{"compound": "CoN", "space_group": "F-43m", "method": "PBEsol+DMFT", "largest screened d-shell local moment in the paramagnetic phase [Bohr magnetons]": 0.282, "maximum short-time (τ = 0) d-shell moment [Bohr magnetons]": 1.641, "quasiparticle mass enhancement": 1.455}
{"compound": "Fe1 Hf2 N1", "space_group": "P63/mmc", "method": "PBEsol+DMFT", "largest screened d-shell local moment in the paramagnetic phase [Bohr magnetons]": 0.576, "maximum short-time (τ = 0) d-shell moment [Bohr magnetons]": 1.814, "quasiparticle mass enhancement": 1.781}
{"compound": "Cu2MoCl6", "space_group": "R-3", "system": "-1.5% biaxial strain in the (0001) plane", "method": "PBEsol+DMFT", "remark": "doubtful: the run may have ended in a false, metastable or unconverged electronic or spin state", "largest screened d-shell local moment in the paramagnetic phase [Bohr magnetons]": 2.032, "maximum short-time (τ = 0) d-shell moment [Bohr magnetons]": 2.516}
{"compound": "Fe3 Ru5", "space_group": "P2/m", "method": "PBEsol+DMFT", "largest screened d-shell local moment in the paramagnetic phase [Bohr magnetons]": 0.968, "maximum short-time (τ = 0) d-shell moment [Bohr magnetons]": 2.080, "quasiparticle mass enhancement": 1.755}
{"compound": "BaLaNiSbO6", "space_group": "Cm", "method": "PBEsol+DMFT", "largest screened d-shell local moment in the paramagnetic phase [Bohr magnetons]": 1.870, "maximum short-time (τ = 0) d-shell moment [Bohr magnetons]": 1.907}
{"compound": "Co8 Mo1 Ti1 W2", "space_group": "P3m1", "method": "PBEsol+DMFT", "largest screened d-shell local moment in the paramagnetic phase [Bohr magnetons]": 0.409, "maximum short-time (τ = 0) d-shell moment [Bohr magnetons]": 1.801, "quasiparticle mass enhancement": 1.474}
{"compound": "Ba2 Ni1 O6 Re1", "space_group": "Fm-3m", "system": "at the lattice parameters of Ba2UNiO6", "method": "PBEsol+DMFT", "largest screened d-shell local moment in the paramagnetic phase [Bohr magnetons]": 1.923, "maximum short-time (τ = 0) d-shell moment [Bohr magnetons]": 1.951}
{"compound": "Co4 Ir2 Ta1 Ti1", "space_group": "Pmm2", "method": "PBEsol+DMFT", "largest screened d-shell local moment in the paramagnetic phase [Bohr magnetons]": 0.461, "maximum short-time (τ = 0) d-shell moment [Bohr magnetons]": 1.594, "quasiparticle mass enhancement": 1.519}
{"compound": "Ba1 Fe2 Si1", "space_group": "P63/mmc", "method": "PBEsol+DMFT", "largest screened d-shell local moment in the paramagnetic phase [Bohr magnetons]": 0.872, "maximum short-time (τ = 0) d-shell moment [Bohr magnetons]": 1.895, "quasiparticle mass enhancement": 2.454}
{"compound": "AuCuF6", "space_group": "R-3", "method": "PBEsol+DMFT", "largest screened d-shell local moment in the paramagnetic phase [Bohr magnetons]": 0.374, "maximum short-time (τ = 0) d-shell moment [Bohr magnetons]": 0.984}
{"compound": "Mn1 Ni4 Pd2 Pt1", "space_group": "P4/mmm", "method": "PBEsol+DMFT", "largest screened d-shell local moment in the paramagnetic phase [Bohr magnetons]": 3.838, "maximum short-time (τ = 0) d-shell moment [Bohr magnetons]": 3.949}
{"compound": "zinc-blende MnTe", "system": "-1.5% biaxial strain parallel to (111)", "method": "PBEsol+DMFT", "largest screened d-shell local moment in the paramagnetic phase [Bohr magnetons]": 4.224, "maximum short-time (τ = 0) d-shell moment [Bohr magnetons]": 4.284}
{"compound": "Al5 Co1 Ni3 Pt1", "space_group": "P4mm", "system": "P4mm ordering, 18% unlike pairs", "method": "PBEsol+DMFT", "largest screened d-shell local moment in the paramagnetic phase [Bohr magnetons]": 0.187, "maximum short-time (τ = 0) d-shell moment [Bohr magnetons]": 1.323, "quasiparticle mass enhancement": 1.182}
{"compound": "As1 Cr1 Pd5", "space_group": "P4/mmm", "method": "PBEsol+DMFT", "remark": "not the ground state", "largest screened d-shell local moment in the paramagnetic phase [Bohr magnetons]": 4.230, "maximum short-time (τ = 0) d-shell moment [Bohr magnetons]": 4.337}
{"compound": "In1 Mn1 Pt6", "space_group": "P4/mmm", "system": "[110], [001] shear strain component = +1.8%", "method": "PBEsol+DMFT", "largest screened d-shell local moment in the paramagnetic phase [Bohr magnetons]": 3.941, "maximum short-time (τ = 0) d-shell moment [Bohr magnetons]": 4.047}
{"compound": "S2 Se4 Te4 Ti5", "space_group": "P3m1", "method": "PBEsol+DMFT", "largest screened d-shell local moment in the paramagnetic phase [Bohr magnetons]": 0.139, "maximum short-time (τ = 0) d-shell moment [Bohr magnetons]": 1.566, "quasiparticle mass enhancement": 1.137}